InAs was studied in PBEsol (remark: the host's gap nearly or wholly closes in this functional), where its stretching force constant between In and As (the 4 nearest As) equals 5.2 eV/Å².